[HSE06] AgCu₂PS₄ in Pmn2₁, Cd_Ag, 1 in 4 (remark: doubtful): calculated largest gap near EF = 0.989 eV